r2SCAN ΔSCF predicts that a Pt atom (bonded to 9 Pt at 2.69 to 2.84 Å; 2.7 Å from the defect's centre; in the electrode's outer plane) at F on O's site (2.4 Å into the monoclinic HfO2(010) from the electrode's outer plane) in a stack of Pt(111)-electrode/monoclinic HfO2(010)/Pt(111)-electrode structure (remark: atoms' shifts narrowly missed their lab check; one small model of the interface) has a Pt 4f XPS peak shift on the binding-energy scale, measured from the mean position inside the defect-free electrode of -0.15 eV.